Simulation summary

Task: estimate the r2SCAN+U+rVV10 result for CdCl2-type CoCl2 (space group R-3m).
Answer: mean Bader basin volume (Co) 10.4 Å³ and mean Bader basin volume (Cl) 26.1 Å³

Task: estimate the r2SCAN result for ZnF3 (space group Pm-3m).
Answer: mean Bader basin volume (Zn) 7.0 Å³ and mean Bader basin volume (F) 14.5 Å³

Q: What does r2SCAN+rVV10 give for tetragonal La9CSb5O4 (space group #85)?
A: The mean Bader basin volume (La) is 23.0 Å³, the mean Bader basin volume (C) is 18.5 Å³, the mean Bader basin volume (Sb) is 47.5 Å³ and the mean Bader basin volume (O) is 14.7 Å³.

Task: estimate the r2SCAN result for monoclinic MgPt2Zn2 (space group #12).
Answer: mean Bader basin volume (Mg) 5.2 Å³, mean Bader basin volume (Pt) 22.0 Å³ and mean Bader basin volume (Zn) 12.5 Å³